Calculated properties

| Formula | Space group | Case | Functional | Remark | Formation energy from the elements [eV atom⁻¹] |
|---|---|---|---|---|---|
| orthorhombic HfV₃Bi₂ | Cmcm | - | DFT-PBEsol | - | 0.03 |
| triclinic Mg₂AgPd₃Al₄ | P1 | - | AM05 | doubtful: it includes the strain energy of another functional's geometry | -0.46 |
| tetragonal La₂RuNi₃Si₄ | P4̄m2 | - | r2SCAN+rVV10 | - | -0.82 |
| monoclinic PbGe₂Br₆ | C2/m | - | r2SCAN+rVV10 | - | -0.90 |
| hexagonal Nb₃Hf₃GeSi₂ | P6̄2m | - | DFT-r2SCAN | - | -0.55 |
| tetragonal Hf₃ZrRh₂ | P4/mmm | - | DFT-PBEsol | - | -0.58 |
| inverse Heusler Mn₂CoGa | F4̄3m | - | N12 | doubtful: it includes the strain energy of another functional's geometry | -0.26 |
| monoclinic Pt₅Sn | C2/m | - | DFT-PBEsol | - | -0.23 |
| rhombohedral PtNi₆ | R3̄m | - | DFT-PBEsol | - | 0.05 |
| monoclinic TiSiNbGe₃ | C2 | - | rVV10 | doubtful: it includes the strain energy of another functional's geometry | -0.25 |
| orthorhombic Hg₃SeTe₂ | Imm2 | - | PET-OMAD-S (machine-learned potential) | - | -0.15 |
| tetragonal Fe₄Pd₄Ni₅ | I4/m | - | PET-OMat-S (machine-learned potential) | - | -0.05 |
| tetragonal Ta₂Co₃Ni₃Al₄ | I4/mmm | - | DFT-HSE06 | - | -0.36 |
| hexagonal ruthenium monoboride | P6₃/mmc | - | WC | doubtful: it includes the strain energy of another functional's geometry | -0.26 |
| triclinic In₄Se₃S | P1 | - | rev-vdW-DF2 | - | -0.51 |
| tetragonal BaCa₃Mg₄Bi₈ | I4mm | - | DFT-PBEsol | - | -0.58 |
| rhombohedral La₆MoO₁₂ | R3̄ | - | DFT-r2SCAN | - | -3.44 |
| tetragonal Ti₄CrPd₃ | P4/mmm | - | MACE-MPA-0 (machine-learned potential) | - | -0.44 |
| SrMgSn | Pnma | - | SCAN+rVV10 | doubtful: it includes the strain energy of another functional's geometry | -0.66 |
| monoclinic NbVS₄ | C2/m | - | rVV10 | - | -1.07 |
| orthorhombic Sc₆IrAg₅ | Cmmm | - | r2SCAN+D3(BJ)+SOC | doubtful: it includes the strain energy of another functional's geometry | -0.45 |
| hexagonal CaSb | P6₃/mmc | - | DFT (LDA) | - | -0.95 |
| monoclinic RbLiH₂Br₂Cl₂ | C2 | - | DFT-r2SCAN | - | -1.27 |
| rhombohedral Ta₂WMoO₁₁ | R3m | two-dimensional crystal, 1 layer | TPSS | doubtful: it includes the strain energy of another functional's geometry | -2.35 |
| MgZnSSe | Pm | - | DFT-HSE06 | - | -1.18 |
| orthorhombic Pd₆Au₅Al | Immm | - | DFT-HSE06 | doubtful: it includes the strain energy of another functional's geometry | -0.37 |
| orthorhombic NaCa₃Bi₂H | Immm | - | DFT-HSE06 | doubtful: it includes the strain energy of another functional's geometry | -0.85 |
| W2STe3 | Pm | sheet, 1 layer | DFT (LDA) | doubtful: it includes the strain energy of another functional's geometry | -0.27 |
| monoclinic Cd₃Sn₂PbAs₃Sb₃ | Cm | - | DFT (LDA) | - | 0.04 |
| tetragonal NaAg₂AsO₄ | I4̄2m | - | r2SCAN+D3(BJ)-ATM | - | -1.10 |
| monoclinic Ti₂WCu₄Al | P2₁/m | - | DFT-HSE06 | doubtful: it includes the strain energy of another functional's geometry | 0.01 |
| TiIrCoGe | I-4m2 | - | mBEEF | doubtful: it includes the strain energy of another functional's geometry | -0.64 |